Computed values

* ScInS$_2$ in P6$_3$/mmc, (0001) biaxial strain, ε = -1.5%: PBEsol+D3(BJ)-ATM mean atomic volume 20.1 A^3/atom
* Ga$_3$Al$_2$P$_4$Sb in R3m: GGA-PBEsol mean atomic volume 21.8 A^3/atom
* pentafluorophosphorane (PF$_5$) in P6$_3$/mmc, under 1.5 GPa pressure: DFT-LDA mean atomic volume 11.0 A^3/atom
* PS$_2$ in C2: r2SCAN+D3(BJ) mean atomic volume 23.0 A^3/atom
* HfTiN$_2$S in I4mm, (001) biaxial strain, ε = -1%: DFT-LDA mean atomic volume 17.4 A^3/atom
* ZrNi$_2$Cu in P4/mmm: GGA-PBEsol mean atomic volume 13.4 A^3/atom
* Ta$_2$GaC in R-3m: HSE mean atomic volume 14.4 A^3/atom
* MgTlBi in F-43m: DFT-LDA mean atomic volume 28.2 A^3/atom